Within HISS, a film with its surfaces parallel to the (001) planes of Co3PtNi2 (approximately 10 Å thick) (remark: doubtful: the run may have ended in a false, metastable or unconverged electronic or spin state) is found to have a workfunction of 4.36 eV. Within rev-vdW-DF2, the neutral palladium vacancy (V(Pd)) (6-fold site) in Pd5Se8 (space group I-4m2) (Pd-rich case, periodic cell with 26 atoms) (remark: doubtful: it includes the strain energy of another functional's geometry) is found to have an E_form of 1.88 eV.